[DFT (r2SCAN)] Sn on Ga's site with added H near the interface of amorphous Al2O3 on β-Ga2O3(-201), 7.0 Å into the β-Ga2O3 from interface 1 (remark: one site in one model; its depth differs with its charge; not checked against measurements): binding energy (positive if bound) relative to interstitial H 4.3 Å into the β-Ga2O3 (Fermi level at the VBM of β-Ga2O3) = -0.46 eV, binding energy (positive if bound) relative to interstitial H 4.3 Å into the β-Ga2O3 (Fermi level at mid-gap of β-Ga2O3) = -0.46 eV, binding energy (positive if bound) relative to interstitial H 4.3 Å into the β-Ga2O3 (Fermi level at the CBM of β-Ga2O3) = -0.46 eV